First-principles data

r²SCAN+rVV10 gives C3H3O3N7(1-12) surface in P-1 a surface energy of 0.23 J/m^2.
r²SCAN+rVV10 gives ordered BeTe0.75Se0.25(110) surface in I-42m a surface energy of 0.60 J/m^2.
DFT (r2SCAN) gives LuScO3(21-30) surface in P63cm a surface energy of 1.33 J/m^2.
DFT (r2SCAN) gives Mg2InTaO6(10-17) surface in R3 a surface energy of 1.45 J/m^2.